Computed values

With PBEsol, we obtain for tetragonal PdNi4Zn5 (space group P4/mmm, #123) a compression modulus of 172 GPa.
With GFN1-xTB (tight binding), we obtain for GeSi3 (space group R3m) (-1.6% biaxial strain in the (0001) plane) a V/N of 22.0 Å3/atom.